First-principles data

Compound, System, Functional, Remark, "Reaction energy for chemisorption from the gas, with reaction at the surface (negative = exothermic) [eV]"
NF3 adsorbed on amorphous SiO2 with 4.1 OH per nm², "coverage 0.69 per nm², reacted: split into NOF (with O from the surface, unbound) and 2 × F (on Si), 2 F-N bonds opened", r2SCAN+rVV10, "this method missed its lab check; one small patch, and a learned potential made the glass; the surface is metastable, as it has a lower form; other products may be lower", -4.55